DFT results

Calculations on the vacancy–La complex (V_{O}–La_{Hf}) in ordered Hf0.5Zr0.5O2 (space group Pc) (polar orthorhombic phase, Hf and Zr in alternate (001) planes, charge 0, spin 1/2, on the O site with 2 Hf and 1 Zr at a mean 2.11 Å, about C1 symmetry, nucleus: Zr with 6 O at 2.04 to 2.23 Å, with the most spin) with r2SCAN on HSE06 geometries (remark: the isotropic part is numerically unsure by about 3 MHz; the isotropic part lacks core polarization; in a test radical the isotropic part was over 25% off the all-electron value) yield an isotropic ⁹¹Zr hyperfine coupling a of -93.1 MHz.
Calculations on the N–Ga complex (N_{O}–Ga_{Zr}) in monoclinic zirconium dioxide (charge +3, spin 1/2, on the O site with 3 Zr at a mean 2.09 Å, about C1 symmetry, nucleus: Zr with 7 O at 2.07 to 2.31 Å, 3.26 Å from the atom with the most spin) with r2SCAN on HSE06 geometries (remark: the isotropic part is numerically unsure by about 3 MHz; the isotropic part lacks core polarization; in a test radical the isotropic part was over 25% off the all-electron value) yield an isotropic ⁹¹Zr hyperfine coupling a of -17.6 MHz.